Within DFT-HSE06, S_O in rhombohedral CuLaO₃ (1 in 24) (remark: doubtful: the cells may differ in a second way, such as a distortion that only some of them made, so their differences needn't come from the stated change) is found to have a substitution energy E_sub of 0.90 eV. Within DFT-HSE06, Hf_W (site 2 of 3) in MoW₆Nb (Cmmm, No. 65) (1 in 24) is found to have a substitution energy E_sub of 0.32 eV. W_Al in Cr3Si-type AlNb₃ (1 in 8) was studied in DFT-HSE06, where its substitution energy E_sub equals 0.18 eV. V substituting for Ti in ZrTiFe2 (P4/mmm) (1 in 8) was studied in DFT-r2SCAN, where its substitution energy E_sub equals 0.95 eV. Within DFT-PBEsol, Sn_Si in Zr₂Si (I4/mcm, No. 140) (1 in 8) is found to have a substitution energy E_sub of 1.26 eV. Cs_Rb in ZrAg₂Rb₂Se₂Te₂ (C2, No. 5) (1 in 8) was studied in DFT-r2SCAN, where its substitution energy E_sub equals -0.13 eV. Within DFT-r2SCAN, Ru_Rh in Rh₃Ti (P6₃/mmc, No. 194) (1 in 18) is found to have a substitution energy E_sub of 0.58 eV. Pb_Ti (next to 3 C and 1 N) in Ti₈C₃N₂ (C2/m, No. 12) (1 in 16) was studied in r2SCAN+rVV10+SOC (remark: doubtful: it includes the strain energy of another functional's geometry), where its substitution energy E_sub equals 5.64 eV. W_Mo in Fe₂MoV₅ (I4/mmm, No. 139) (1 in 4) was studied in PET-OMat-S (machine-learned potential), where its substitution energy E_sub equals 0.17 eV. Sb_Nb (site 2 of 2) in MnNb₃Se₆ (P6₃22, No. 182) (1 in 12) was studied in DFT-r2SCAN, where its substitution energy E_sub equals 4.40 eV. Within TM, Ta_Cd in CdSiP₂ chalcopyrite (1 in 10) (remark: doubtful: it includes the strain energy of another functional's geometry) is found to have a substitution energy E_sub of 2.10 eV. Within PET-OMat-S (machine-learned potential), Au_Ni (12-fold site) in Cu₆Ni₆La (C2/m, No. 12) (1 in 12) is found to have a substitution energy E_sub of -0.24 eV.